harmonic transition-state theory on r²SCAN+rVV10//rev-vdW-DF2 gives the reaction Cu(Me-amd)* → Cu(CH3NC(CH3)NCH2)* + H* on Al-terminated θ-CuAl2(001) precovered with 6.2 C2H5 per nm² (1.46 nm² cell, Me-amd: N,N'-dimethylacetamidinate) (remark: the same calculation in rev-vdW-DF2 missed its lab check on clean surfaces' barriers; the surface itself rearranges; the layer rearranges into a higher form than its reference, and a lower one may exist; the layer has a lower arrangement that the search missed; may be too fast, as any rise to the separated fragments isn't counted) a log10 of the rate constant of the forward reaction in s⁻¹ at 200 °C of -2.4, a log10 of the rate constant of the forward reaction in s⁻¹ at 300 °C of 0.2 and a log10 of the rate constant of the forward reaction in s⁻¹ at 400 °C of 2.1.

BEEF-vdW on rev-vdW-DF2 geometries predicts that an ordered monolayer of the carboxylic acid C7H6O2 (R-COOH → RCOO* + ½ H2, R = phenyl) on pristine NiAl(110) (4.33 × 10¹⁴ molecules/cm², 2 per cell) (remark: this kind of calculation missed its lab check; such changes were mostly too negative) has a work function change upon coating of -1.90 eV.

DFT (r2SCAN) predicts that an added sulfur atom in amorphous Ta$_{36}$Si$_{14}$N$_{50}$ (in one cell, at the highest saddle of the easiest endless path, with nearby atoms Si 2.03, Ta 2.34, Ta 2.61, Ta 2.63 Å away) (remark: a learned potential made the glass; no mode is imaginary here, as the unstable one also moves the host) has a sulfur vibrational wavenumber in the fixed host (lowest of three modes) of 250 cm^-1, a frequency of the second-lowest of the three sulfur vibrational modes with the host held fixed of 308 cm^-1 and a S vibrational frequency (frozen host, highest of three modes) of 527 cm^-1.

rev-vdW-DF2//r²SCAN+rVV10 predicts that the reaction HCl(g) → Cl(surface) + 1/2 H2(g) on bare Pd(111) following chlorine adsorption, 7.6 × 10¹⁴ cm⁻² Cl added (in-plane supercell area: 0.79 nm2) (remark: r2SCAN+rVV10 missed its lab check; its electronic state is in doubt; r2SCAN+rVV10's magnetism here may be an artefact) has a ΔE$_{r}$ averaged over coverage from 0 to this value of -0.60 eV.

r²SCAN on HSE06 geometries predicts that the tungsten–vacancy complex ($\mathrm{W_{Hf}}$–$\mathrm{Vac_{O}}$) in HZO [No. 7] (polar orthorhombic phase, Hf and Zr in alternate (001) planes, charge +1, spin 1/2, on the O site with 2 Hf and 2 Zr at a mean 2.19 Å, about C1 symmetry, nucleus: Zr with 7 O at 2.02 to 2.27 Å, 3.44 Å from the atom with the most spin) (remark: not checked against measurements; the sign means little, as η is near 1) has a C$_{Q}$(⁹¹Zr) of -20.0 MHz.

LAK on r²SCAN geometries gives an O atom (bonded to 4 In; 2.61 Å from the defect) at interstitial H (charge -1; as H on metal; nearest metals In at 1.8 Å, In at 2.2 Å, In at 2.8 Å, In at 3.0 Å and In at 3.3 Å) in amorphous In-Zn-O with In:Zn = 5:1 (remark: such values missed their lab check; a learned potential made the glass; the structure isn't a minimum in HSE06; usually not the lowest form at this charge) a ¹⁷O NMR quadrupolar coupling parameter C_Q of 2.95 MHz.

r²SCAN+rVV10//rev-vdW-DF2 predicts that the elementary step CH$_{3}$OH* → CH$_{2}$OH* + H* on EtCp-covered Rh(211) (1.7 EtCp nm⁻²) (periodic surface cell of 1.78 square nanometres) (remark: the same calculation in rev-vdW-DF2 missed its lab check on clean surfaces' barriers; any barrier to entering the layer is left out; the slab's lower magnetic state isn't used) has an energy of the activated complex relative to the reactant in the gas phase of -0.41 eV.

DD-PBE0 gives H_O (one H on an O site) in amorphous Al-Sn-Zn oxide with Al:Sn:Zn = 1:2:4 (mean value over the sites) (remark: a learned potential made the glass; not checked against measurements) an energy of reaction per H for incorporation of H from H$_{2}$ gas into the vacancy, q = 0 before and +1 after filling, E$_{F}$ at CBM (negative = exothermic) of 0.18 eV and an energy of reaction per H for incorporation of H from H$_{2}$ gas into the vacancy, q = +2 before and +1 after filling, E$_{F}$ at CBM (negative = exothermic) of -1.09 eV.

r²SCAN ΔSCF on r²SCAN+rVV10 geometries predicts that a C atom (bonded to 2 H, C and Zn; C-C 1.53 Å, C-Zn 1.97 Å) of intact adsorbed ZnEt2 on Ru(0001) surface with a 1/4 ML p(2×2) oxygen adlayer in hcp hollow sites (adsorbate coverage of 0.57 per nm²) (remark: not checked against measurements; at best metastable, as a reacted form is lower) has a core-level C 1s binding-energy shift (relative to C bonded to 2 H, C and Zn in gaseous ZnEt2, after adding the adsorbate-free surface's work function) of -1.21 eV, an initial-state part of the C 1s shift (relative to C bonded to 2 H, C and Zn in gaseous ZnEt2, after adding the adsorbate-free surface's work function) of 1.45 eV and a final-state (screening) part of the C 1s shift (relative to C bonded to 2 H, C and Zn in gaseous ZnEt2, after adding the adsorbate-free surface's work function) of -2.66 eV.

DFT (r2SCAN) gives an O atom (bonded to 3 In and 1 Zn; 2.91 Å from the defect) at an O vacancy with one H 3.3 Å away (charge -1; as H on metal; the missing O was bonded to 2 In and 2 Zn; the metals nearest to the vacant site are In at 1.6 Å, Zn at 1.8 Å, Zn at 2.0 Å, Zn at 2.3 Å and Zn at 3.6 Å) in amorphous 5:1:6 indium-gallium-zinc oxide (remark: not checked against measurements; a learned potential made the glass; it may ionize in a larger cell; metals trap two of the electrons, and in HSE06 such forms are almost never as stable as charge +1; without the cell's charged background, about 0.2 eV higher per unit of positive charge; with the core hole its sign may differ) an initial-state contribution to the O 1s binding energy shift from the average over O atoms in the defect-free film of -0.25 eV and an initial-state O 1s core-level binding energy shift relative to the same atom in the defect-free structure of -0.22 eV.

ωB97M-V//ωB97X-D3(BJ) predicts that the bimolecular gas-phase O-transfer step from MoBr$_{4}$ + N$_{2}$O to MoOBr$_{4}$ + N$_{2}$ (remark: this method missed its lab check on activation energies; spin-contaminated; a far lower saddle may exist) has an enthalpy barrier at 298 K with respect to the free reactants on the singlet potential energy surface of 148.2 kJ mol⁻¹.

DFT (r2SCAN) predicts that a chlorine interstitial defect in rhombohedral LAO has a nearest-neighbour distance d$_{NN}$ of Cl (neighbour: O), charge +3 of 1.85 Å.